| Compound | Symmetry | Method | Volume [Å³/atom] |
|---|---|---|---|
| ordered HgSe$_{0.5}$Te$_{0.5}$ | P3m1 | DFT-PBE | 33.9 |